First-principles data

[transition-state theory with Eckart tunneling on ωB97M-V//ωB97X-D3(BJ)] gas-phase ligand exchange between TaHI₄ and SiH₄ to form TaH₂I₃ and SiH₃I (remark: not checked against measurements): log10 of the rate constant in cm³ molecule⁻¹ s⁻¹ (100 °C, high-pressure limit) = -25.0, log10 of the rate constant in cm³ molecule⁻¹ s⁻¹ (200 °C, high-pressure limit) = -22.6, log10 of the rate constant in cm³ molecule⁻¹ s⁻¹ (300 °C, high-pressure limit) = -20.9, log10 of the rate constant in cm³ molecule⁻¹ s⁻¹ (400 °C, high-pressure limit) = -19.8
[transition-state theory with Eckart tunneling on ωB97M-V//ωB97X-D3(BJ)] GeCl + SiCl₄ abstraction channel of the gas-phase GeCl₂ + SiCl₃ reaction (remark: overstated, as the saddle lies below the reactants): log10 of the rate constant in cm³ molecule⁻¹ s⁻¹ (100 °C, high-pressure limit) = -11.5, log10 of the rate constant in cm³ molecule⁻¹ s⁻¹ (200 °C, high-pressure limit) = -12.2, log10 of the rate constant in cm³ molecule⁻¹ s⁻¹ (300 °C, high-pressure limit) = -12.7, log10 of the rate constant in cm³ molecule⁻¹ s⁻¹ (400 °C, high-pressure limit) = -13.0
[transition-state theory with Eckart tunneling on PBE0-D3(BJ)//ωB97X-D3(BJ)] gas-phase reaction Co(tmeda)Cl₂ + NH₂ → Co(CH₃N(CH₃)CH₂CHN(CH₃)CH₃)Cl₂ + NH₃, tmeda: tetramethylethylenediamine (remark: not checked against measurements; spin-contaminated): log10 of the rate constant in cm³ molecule⁻¹ s⁻¹ (100 °C, high-pressure limit) = -11.0, log10 of the rate constant in cm³ molecule⁻¹ s⁻¹ (200 °C, high-pressure limit) = -11.6, log10 of the rate constant in cm³ molecule⁻¹ s⁻¹ (300 °C, high-pressure limit) = -11.9, log10 of the rate constant in cm³ molecule⁻¹ s⁻¹ (400 °C, high-pressure limit) = -12.1
[transition-state theory with Eckart tunneling on PBE0-D3(BJ)//ωB97X-D3(BJ)] gas-phase conversion of SiF₄ to SiHCl₂SiF₃ via silylation by SiH₂Cl₂ with release of HF (remark: not checked against measurements): log10 of the rate constant in cm³ molecule⁻¹ s⁻¹ (100 °C, high-pressure limit) = -52.8, log10 of the rate constant in cm³ molecule⁻¹ s⁻¹ (200 °C, high-pressure limit) = -44.6, log10 of the rate constant in cm³ molecule⁻¹ s⁻¹ (300 °C, high-pressure limit) = -39.2, log10 of the rate constant in cm³ molecule⁻¹ s⁻¹ (400 °C, high-pressure limit) = -35.3
[transition-state theory with Eckart tunneling on PBE0-D3(BJ)//ωB97X-D3(BJ)] SiH₂N(CH₃)₂ + CHF₃ abstraction channel of the gas-phase SiH₃N(CH₃)₂ + CF₃ reaction: log10 of the rate constant in cm³ molecule⁻¹ s⁻¹ (100 °C, high-pressure limit) = -14.1, log10 of the rate constant in cm³ molecule⁻¹ s⁻¹ (200 °C, high-pressure limit) = -14.0, log10 of the rate constant in cm³ molecule⁻¹ s⁻¹ (300 °C, high-pressure limit) = -14.0, log10 of the rate constant in cm³ molecule⁻¹ s⁻¹ (400 °C, high-pressure limit) = -13.9
[transition-state theory with Eckart tunneling on PW6B95-D3(BJ)//ωB97X-D3(BJ)] gas-phase ligand exchange between SiH₂ClCH₃ and BH₃ to form SiH₃Cl and BH₂CH₃ (remark: not checked against measurements): log10 of the rate constant in cm³ molecule⁻¹ s⁻¹ (100 °C, high-pressure limit) = -20.3, log10 of the rate constant in cm³ molecule⁻¹ s⁻¹ (200 °C, high-pressure limit) = -18.9, log10 of the rate constant in cm³ molecule⁻¹ s⁻¹ (300 °C, high-pressure limit) = -18.1, log10 of the rate constant in cm³ molecule⁻¹ s⁻¹ (400 °C, high-pressure limit) = -17.4
[transition-state theory with Eckart tunneling on ωB97M-V//ωB97X-D3(BJ)] gas-phase reaction GeCl₄ + CH₃CH(CH₃)OH → GeCl₃OCH(CH₃)₂ + HCl (remark: this method missed its lab check on rates): log10 of the rate constant in cm³ molecule⁻¹ s⁻¹ (100 °C, high-pressure limit) = -23.5, log10 of the rate constant in cm³ molecule⁻¹ s⁻¹ (200 °C, high-pressure limit) = -21.7, log10 of the rate constant in cm³ molecule⁻¹ s⁻¹ (300 °C, high-pressure limit) = -20.6, log10 of the rate constant in cm³ molecule⁻¹ s⁻¹ (400 °C, high-pressure limit) = -19.7
[transition-state theory with Eckart tunneling on ωB97M-V//ωB97X-D3(BJ)] the gas-phase protolysis Ni(CH2CHCH2)2 + CH3CH2OH → Ni(CH2CHCH2)(CH3CH2O) + CH3CHCH2 (remark: this method missed its lab check on rates): log10 of the rate constant in cm³ molecule⁻¹ s⁻¹ (100 °C, high-pressure limit) = -21.7, log10 of the rate constant in cm³ molecule⁻¹ s⁻¹ (200 °C, high-pressure limit) = -20.2, log10 of the rate constant in cm³ molecule⁻¹ s⁻¹ (300 °C, high-pressure limit) = -19.3, log10 of the rate constant in cm³ molecule⁻¹ s⁻¹ (400 °C, high-pressure limit) = -18.6
[transition-state theory with Eckart tunneling on PBE0-D3(BJ)//ωB97X-D3(BJ)] the gas-phase ligand exchange NbBr5 + Al(N(CH3)2)3 → Nb(N(CH3)2)Br4 + Al(N(CH3)2)2Br (remark: not checked against measurements; in ωB97M-V at 300 °C it's limited by collisions, so only an upper bound; overstated, as the saddle lies below the reactants): log10 of the rate constant in cm³ molecule⁻¹ s⁻¹ (100 °C, high-pressure limit) = -9.7, log10 of the rate constant in cm³ molecule⁻¹ s⁻¹ (200 °C, high-pressure limit) = -9.6, log10 of the rate constant in cm³ molecule⁻¹ s⁻¹ (300 °C, high-pressure limit) = -9.6, log10 of the rate constant in cm³ molecule⁻¹ s⁻¹ (400 °C, high-pressure limit) = -9.8
[transition-state theory with Eckart tunneling on ωB97M-V//ωB97X-D3(BJ)] gas-phase reaction Zr(N(CH₃)₂)4 + CH₃ → Zr(CH₃NCH₂)(N(CH₃)₂)3 + CH₄ (remark: not checked against measurements): log10 of the rate constant in cm³ molecule⁻¹ s⁻¹ (100 °C, high-pressure limit) = -17.0, log10 of the rate constant in cm³ molecule⁻¹ s⁻¹ (200 °C, high-pressure limit) = -16.1, log10 of the rate constant in cm³ molecule⁻¹ s⁻¹ (300 °C, high-pressure limit) = -15.5, log10 of the rate constant in cm³ molecule⁻¹ s⁻¹ (400 °C, high-pressure limit) = -15.1
[transition-state theory with Eckart tunneling on r2SCAN-D4//ωB97X-D3(BJ)] the gas-phase protolysis Pt(MeCp)(CH3)3 + (CH3)3CNH2 → Pt((CH3)3CNH)(MeCp)(CH3)2 + CH4 (remark: the same calculation in ωB97M-V missed its lab check on rates): log10 of the rate constant in cm³ molecule⁻¹ s⁻¹ (100 °C, high-pressure limit) = -38.3, log10 of the rate constant in cm³ molecule⁻¹ s⁻¹ (200 °C, high-pressure limit) = -33.7, log10 of the rate constant in cm³ molecule⁻¹ s⁻¹ (300 °C, high-pressure limit) = -30.7, log10 of the rate constant in cm³ molecule⁻¹ s⁻¹ (400 °C, high-pressure limit) = -28.4
[transition-state theory with Eckart tunneling on PBE0-D3(BJ)//ωB97X-D3(BJ)] gas-phase reaction Si(CH₃)₄ + CH₃OH → Si(CH₃)₃(OCH₃) + CH₄ (remark: the same calculation in ωB97M-V missed its lab check on rates): log10 of the rate constant in cm³ molecule⁻¹ s⁻¹ (100 °C, high-pressure limit) = -39.4, log10 of the rate constant in cm³ molecule⁻¹ s⁻¹ (200 °C, high-pressure limit) = -34.0, log10 of the rate constant in cm³ molecule⁻¹ s⁻¹ (300 °C, high-pressure limit) = -30.5, log10 of the rate constant in cm³ molecule⁻¹ s⁻¹ (400 °C, high-pressure limit) = -27.9
[transition-state theory with Eckart tunneling on r2SCAN-D4//ωB97X-D3(BJ)] the gas-phase protolysis Pt(MeCp)(CH3)2F + HF → Pt(MeCp)(CH3)F2 + CH4 (remark: the same calculation in ωB97M-V missed its lab check on rates; part of the path wasn't followed, so the barrier may be higher): log10 of the rate constant in cm³ molecule⁻¹ s⁻¹ (100 °C, high-pressure limit) = -30.4, log10 of the rate constant in cm³ molecule⁻¹ s⁻¹ (200 °C, high-pressure limit) = -26.7, log10 of the rate constant in cm³ molecule⁻¹ s⁻¹ (300 °C, high-pressure limit) = -24.3, log10 of the rate constant in cm³ molecule⁻¹ s⁻¹ (400 °C, high-pressure limit) = -22.6
[transition-state theory with Eckart tunneling on ωB97M-V//ωB97X-D3(BJ)] vapor-phase protolysis SiH₃N(CH₃)₂ + CH₃SH -> SiH₂(N(CH₃)₂)(SCH₃) + H₂ (remark: this method missed its lab check on rates): log10 of the rate constant in cm³ molecule⁻¹ s⁻¹ (100 °C, high-pressure limit) = -37.3, log10 of the rate constant in cm³ molecule⁻¹ s⁻¹ (200 °C, high-pressure limit) = -32.6, log10 of the rate constant in cm³ molecule⁻¹ s⁻¹ (300 °C, high-pressure limit) = -29.5, log10 of the rate constant in cm³ molecule⁻¹ s⁻¹ (400 °C, high-pressure limit) = -27.2
[transition-state theory with Eckart tunneling on PW6B95-D3(BJ)//ωB97X-D3(BJ)] the gas-phase oxidative addition Rh(CH2CHCH2)(CO)2 + HBr → RhH(CH2CHCH2)Br(CO)2 (remark: the same calculation in ωB97M-V missed its lab check on rates; may be far slower at low pressure): log10 of the rate constant in cm³ molecule⁻¹ s⁻¹ (100 °C, high-pressure limit) = -20.5, log10 of the rate constant in cm³ molecule⁻¹ s⁻¹ (200 °C, high-pressure limit) = -19.0, log10 of the rate constant in cm³ molecule⁻¹ s⁻¹ (300 °C, high-pressure limit) = -18.0, log10 of the rate constant in cm³ molecule⁻¹ s⁻¹ (400 °C, high-pressure limit) = -17.3
[transition-state theory with Eckart tunneling on PW6B95-D3(BJ)//ωB97X-D3(BJ)] the gas-phase ligand exchange Mo(CH2CHCH2)4 + Al(CH3)3 → Mo(CH2CHCH2)3(CH3) + Al(CH2CHCH2)(CH3)2 (remark: not checked against measurements; part of the path wasn't followed, so the barrier may be higher): log10 of the rate constant in cm³ molecule⁻¹ s⁻¹ (100 °C, high-pressure limit) = -25.6, log10 of the rate constant in cm³ molecule⁻¹ s⁻¹ (200 °C, high-pressure limit) = -23.3, log10 of the rate constant in cm³ molecule⁻¹ s⁻¹ (300 °C, high-pressure limit) = -21.7, log10 of the rate constant in cm³ molecule⁻¹ s⁻¹ (400 °C, high-pressure limit) = -20.5
[transition-state theory with Eckart tunneling on ωB97M-V//ωB97X-D3(BJ)] gas-phase protolysis Pt(CH3)(NH2)2Cp + NH3 → Pt(NH2)3Cp + CH4 (remark: this method missed its lab check on rates): log10 of the rate constant in cm³ molecule⁻¹ s⁻¹ (100 °C, high-pressure limit) = -37.7, log10 of the rate constant in cm³ molecule⁻¹ s⁻¹ (200 °C, high-pressure limit) = -32.7, log10 of the rate constant in cm³ molecule⁻¹ s⁻¹ (300 °C, high-pressure limit) = -29.4, log10 of the rate constant in cm³ molecule⁻¹ s⁻¹ (400 °C, high-pressure limit) = -27.0
[transition-state theory with Eckart tunneling on ωB97M-V//ωB97X-D3(BJ)] gas-phase abstraction Cu(P(CH3)3)Cp + Cl → Cu(P(CH2)(CH3)2)Cp + HCl (remark: not checked against measurements; overstated, as the saddle lies below the reactants; the pair may be trapped as a complex): log10 of the rate constant in cm³ molecule⁻¹ s⁻¹ (100 °C, high-pressure limit) = -9.8, log10 of the rate constant in cm³ molecule⁻¹ s⁻¹ (200 °C, high-pressure limit) = -10.2, log10 of the rate constant in cm³ molecule⁻¹ s⁻¹ (300 °C, high-pressure limit) = -10.4, log10 of the rate constant in cm³ molecule⁻¹ s⁻¹ (400 °C, high-pressure limit) = -10.6
[transition-state theory with Eckart tunneling on CCSD(T)//ωB97X-D3(BJ)] gas-phase reaction CrO₂Cl₂ + CH₃OH → CrO₂(CH₃O)Cl + HCl (remark: the same calculation in ωB97M-V missed its lab check on rates; its basis overbinds saddles with such heavy atoms, so the barrier is probably too low): log10 of the rate constant in cm³ molecule⁻¹ s⁻¹ (100 °C, high-pressure limit) = -21.9, log10 of the rate constant in cm³ molecule⁻¹ s⁻¹ (200 °C, high-pressure limit) = -20.3, log10 of the rate constant in cm³ molecule⁻¹ s⁻¹ (300 °C, high-pressure limit) = -19.2, log10 of the rate constant in cm³ molecule⁻¹ s⁻¹ (400 °C, high-pressure limit) = -18.4
[transition-state theory with Eckart tunneling on PW6B95-D3(BJ)//ωB97X-D3(BJ)] gas-phase abstraction TiCpCl3 + SiCl3 → TiCpCl2 + SiCl4 (remark: not checked against measurements; overstated, as the saddle lies below the reactants): log10 of the rate constant in cm³ molecule⁻¹ s⁻¹ (100 °C, high-pressure limit) = -13.3, log10 of the rate constant in cm³ molecule⁻¹ s⁻¹ (200 °C, high-pressure limit) = -14.0, log10 of the rate constant in cm³ molecule⁻¹ s⁻¹ (300 °C, high-pressure limit) = -14.5, log10 of the rate constant in cm³ molecule⁻¹ s⁻¹ (400 °C, high-pressure limit) = -14.8
[transition-state theory with Eckart tunneling on PBE0-D3(BJ)//ωB97X-D3(BJ)] the gas-phase oxidative addition Rh(C2H4)2(acac) + H2S → RhH(C2H4)2(acac)(SH), acac: acetylacetonate (remark: the same calculation in ωB97M-V missed its lab check on rates; may be far slower at low pressure): log10 of the rate constant in cm³ molecule⁻¹ s⁻¹ (100 °C, high-pressure limit) = -21.2, log10 of the rate constant in cm³ molecule⁻¹ s⁻¹ (200 °C, high-pressure limit) = -19.5, log10 of the rate constant in cm³ molecule⁻¹ s⁻¹ (300 °C, high-pressure limit) = -18.3, log10 of the rate constant in cm³ molecule⁻¹ s⁻¹ (400 °C, high-pressure limit) = -17.4
[transition-state theory with Eckart tunneling on r2SCAN-D4//ωB97X-D3(BJ)] the gas-phase abstraction Sc(MeCp)3 + OH → Sc(cyclo[C(CH2)CHCHCHCH])(MeCp)2 + H2O (remark: not checked against measurements; in ωB97M-V at 300 °C it's limited by collisions, so only an upper bound; overstated, as the saddle lies below the reactants): log10 of the rate constant in cm³ molecule⁻¹ s⁻¹ (100 °C, high-pressure limit) = -9.3, log10 of the rate constant in cm³ molecule⁻¹ s⁻¹ (200 °C, high-pressure limit) = -9.2, log10 of the rate constant in cm³ molecule⁻¹ s⁻¹ (300 °C, high-pressure limit) = -9.2, log10 of the rate constant in cm³ molecule⁻¹ s⁻¹ (400 °C, high-pressure limit) = -9.1
[transition-state theory with Eckart tunneling on ωB97M-V//ωB97X-D3(BJ)] gas-phase reaction RuCp2 + Si(NH2)4 → Ru(NH2)Cp + Si(NH2)3(cyclo[CHCHCHCHCH]), second reactant: a molecular model of an amino group; surface modeled: silicon nitride (remark: not checked against measurements; in ωB97M-V at 300 °C it's limited by the products' separation, so only an upper bound; a second search found a slower path, over a saddle): log10 of the rate constant in cm³ molecule⁻¹ s⁻¹ (200 °C, high-pressure limit) = -44.1, log10 of the rate constant in cm³ molecule⁻¹ s⁻¹ (300 °C, high-pressure limit) = -37.6, log10 of the rate constant in cm³ molecule⁻¹ s⁻¹ (400 °C, high-pressure limit) = -33.8
[transition-state theory with Eckart tunneling on CCSD(T)//ωB97X-D3(BJ)] the gas-phase ligand exchange BH(CH3)2 + SiH4 → BH2CH3 + SiH3CH3 (remark: not checked against measurements): log10 of the rate constant in cm³ molecule⁻¹ s⁻¹ (100 °C, high-pressure limit) = -28.4, log10 of the rate constant in cm³ molecule⁻¹ s⁻¹ (200 °C, high-pressure limit) = -25.4, log10 of the rate constant in cm³ molecule⁻¹ s⁻¹ (300 °C, high-pressure limit) = -23.3, log10 of the rate constant in cm³ molecule⁻¹ s⁻¹ (400 °C, high-pressure limit) = -21.9
[transition-state theory with Eckart tunneling on CCSD(T)//ωB97X-D3(BJ)] gas-phase reaction AlH(CH₃)₂ + CH₃CH₂OH → Al(CH₃CH₂O)(CH₃)₂ + H₂ (remark: the same calculation in ωB97M-V missed its lab check on rates; overstated, as the saddle lies below the reactants): log10 of the rate constant in cm³ molecule⁻¹ s⁻¹ (100 °C, high-pressure limit) = -10.7, log10 of the rate constant in cm³ molecule⁻¹ s⁻¹ (200 °C, high-pressure limit) = -11.6, log10 of the rate constant in cm³ molecule⁻¹ s⁻¹ (300 °C, high-pressure limit) = -12.1, log10 of the rate constant in cm³ molecule⁻¹ s⁻¹ (400 °C, high-pressure limit) = -12.4
[transition-state theory with Eckart tunneling on r2SCAN-D4//ωB97X-D3(BJ)] the gas-phase ligand exchange CrO2Cl2 + SiH(CH3)3 → CrH(O)2Cl + SiCl(CH3)3 (remark: not checked against measurements): log10 of the rate constant in cm³ molecule⁻¹ s⁻¹ (100 °C, high-pressure limit) = -25.3, log10 of the rate constant in cm³ molecule⁻¹ s⁻¹ (200 °C, high-pressure limit) = -23.2, log10 of the rate constant in cm³ molecule⁻¹ s⁻¹ (300 °C, high-pressure limit) = -21.7, log10 of the rate constant in cm³ molecule⁻¹ s⁻¹ (400 °C, high-pressure limit) = -20.7
[transition-state theory with Eckart tunneling on r2SCAN-D4//ωB97X-D3(BJ)] gas-phase silylation Ir(hfac)(CO)2 + SiH4 → Ir(SiH3)(CO)2 + Hhfac, Hhfac: hexafluoroacetylacetone (enol), hfac: hexafluoroacetylacetonate (remark: not checked against measurements): log10 of the rate constant in cm³ molecule⁻¹ s⁻¹ (100 °C, high-pressure limit) = -25.5, log10 of the rate constant in cm³ molecule⁻¹ s⁻¹ (200 °C, high-pressure limit) = -21.4, log10 of the rate constant in cm³ molecule⁻¹ s⁻¹ (300 °C, high-pressure limit) = -19.0, log10 of the rate constant in cm³ molecule⁻¹ s⁻¹ (400 °C, high-pressure limit) = -17.9
[transition-state theory with Eckart tunneling on ωB97M-V//ωB97X-D3(BJ)] Ti(N(CH₃)₂)4 + SiH₂Cl₂ → Ti(N(CH₃)₂)3(SiHCl₂) + HN(CH₃)₂ (silylation, gas phase) (remark: not checked against measurements; part of the path wasn't followed, so the barrier may be higher): log10 of the rate constant in cm³ molecule⁻¹ s⁻¹ (100 °C, high-pressure limit) = -25.7, log10 of the rate constant in cm³ molecule⁻¹ s⁻¹ (200 °C, high-pressure limit) = -23.6, log10 of the rate constant in cm³ molecule⁻¹ s⁻¹ (300 °C, high-pressure limit) = -22.2, log10 of the rate constant in cm³ molecule⁻¹ s⁻¹ (400 °C, high-pressure limit) = -21.2
[transition-state theory with Eckart tunneling on r2SCAN-D4//ωB97X-D3(BJ)] the gas-phase protolysis Mo(CH3O)Cl4 + CH3OH → Mo(CH3O)2Cl3 + HCl (remark: the same calculation in ωB97M-V missed its lab check on rates; overstated, as the saddle lies below the reactants): log10 of the rate constant in cm³ molecule⁻¹ s⁻¹ (100 °C, high-pressure limit) = -11.8, log10 of the rate constant in cm³ molecule⁻¹ s⁻¹ (200 °C, high-pressure limit) = -12.5, log10 of the rate constant in cm³ molecule⁻¹ s⁻¹ (300 °C, high-pressure limit) = -12.9, log10 of the rate constant in cm³ molecule⁻¹ s⁻¹ (400 °C, high-pressure limit) = -13.1
[transition-state theory with Eckart tunneling on PBE0-D3(BJ)//ωB97X-D3(BJ) (ωB97X-V for some structures)] bimolecular gas-phase abstraction step O + W(CH₃)₆ → W(CH₂)(CH₃)₅ + OH (remark: not checked against measurements): log10 of the rate constant in cm³ molecule⁻¹ s⁻¹ (100 °C, high-pressure limit) = -9.8, log10 of the rate constant in cm³ molecule⁻¹ s⁻¹ (200 °C, high-pressure limit) = -10.1, log10 of the rate constant in cm³ molecule⁻¹ s⁻¹ (300 °C, high-pressure limit) = -10.3, log10 of the rate constant in cm³ molecule⁻¹ s⁻¹ (400 °C, high-pressure limit) = -10.5
[transition-state theory with Eckart tunneling on ωB97M-V//ωB97X-D3(BJ)] gas-phase addition MoO2Cl2 + SiCl(CH3)3 → MoO(Si(CH3)3(O))Cl3 (remark: not checked against measurements; may be far slower at low pressure): log10 of the rate constant in cm³ molecule⁻¹ s⁻¹ (100 °C, high-pressure limit) = -28.0, log10 of the rate constant in cm³ molecule⁻¹ s⁻¹ (200 °C, high-pressure limit) = -25.4, log10 of the rate constant in cm³ molecule⁻¹ s⁻¹ (300 °C, high-pressure limit) = -23.7, log10 of the rate constant in cm³ molecule⁻¹ s⁻¹ (400 °C, high-pressure limit) = -22.4
[transition-state theory with Eckart tunneling on r2SCAN-D4//ωB97X-D3(BJ) (ωB97X-V for some structures)] gas-phase oxygen transfer Ru(cymene) + N2O → RuO(cymene) + N2, cymene: p-cymene (remark: the same calculation in ωB97M-V missed its lab check on rates; needs a change of spin, so may be far slower; overstated, as the saddle lies below the reactants; a far lower saddle may exist): log10 of the rate constant in cm³ molecule⁻¹ s⁻¹ (100 °C, triplet path, high-pressure limit) = -9.5, log10 of the rate constant in cm³ molecule⁻¹ s⁻¹ (200 °C, triplet path, high-pressure limit) = -9.7, log10 of the rate constant in cm³ molecule⁻¹ s⁻¹ (300 °C, triplet path, high-pressure limit) = -10.3, log10 of the rate constant in cm³ molecule⁻¹ s⁻¹ (400 °C, triplet path, high-pressure limit) = -10.9